{"formula": "SiO2(101) (α-cristobalite, 4.9 single silanols/nm²)", "case": "reaction O-H* + LaCp3 → O-La(C5H5)2* + CpH (first ligand exchange), periodic cell with a 1.63 nm² cross section", "xc": "r²SCAN+rVV10", "ZPVE correction to ΔE‡ referenced to the adsorbed reactants [eV]": -0.14, "ΔZPE (separated reactants → transition state) [eV]": -0.13, "ZPE correction to E_ads (before reaction) [eV]": 0.01, "reaction zero-point energy change ΔZPE (infinitely separated reactants to infinitely separated products) [eV]": -0.03}
{"formula": "Ge(100)-(2×1):H with one H per dimer atom", "case": "etch step (*Ge)2(*GeH)Ge(OH) + HF(g) → (*Ge)(*GeH)GeF(OH) + *GeH (HF breaking the Ge-Ge back bond), periodic slab with a lateral area of 1.28 nm²", "xc": "r²SCAN+rVV10", "barrier ZPE correction (referenced to the adsorbed initial state) [eV]": -0.14, "ΔZPE (separated reactants → TS) [eV]": -0.05, "ZPE correction to E_ads (before reaction) [eV]": 0.09, "zero-point vibrational energy (ZPVE) contribution to the reaction energy from isolated reactants to product [eV]": 0.00}
{"formula": "β-Si3N4(0001) functionalized with 6.0 NH2 and 6.0 NH per square nanometer", "case": "reaction Ta-N-H* + Si2Cl6 → Ta-N-Si(SiCl3)Cl2* + HCl (next cycle's ligand exchange; following N-H* + TaCl5 → N-TaCl4* + HCl and then N-TaCl4* + NH3 → N-TaCl3(NH2)* + HCl and then N-TaCl3(NH2)* + NH3 → N-TaCl2(NH2)2* + HCl and then N-TaCl2(NH2)2* + NH3 → N-TaCl(NH2)3* + HCl and then N-TaCl(NH2)3* + NH3 → N-Ta(NH2)4* + HCl; the grafted Ta is bonded to one NH of the surface; SiCl3 = trichlorosilyl), periodic cell with a 1.50 nm² cross section", "xc": "r²SCAN+rVV10", "ZPVE correction to ΔE‡ referenced to the adsorbed reactants [eV]": -0.05, "ΔZPE (separated reactants → transition state) [eV]": 0.04, "ZPE correction to E_ads (before reaction) [eV]": 0.08}